First-principles data

compound; case; theory; remark; energy per atom relative to the bulk metal [eV]
supported W_2 cluster on (2×1) Si(100) with a non-alternating OH/H termination (one of each per dimer, OH on one side of the row only); lowest-energy structure found, surface reactions included; r2SCAN+rVV10; "this method missed its lab check; an atom lies within the surface; the lowest form lies wholly beneath the top layer; it reacts with the surface, and a lower structure may well be missing"; 3.01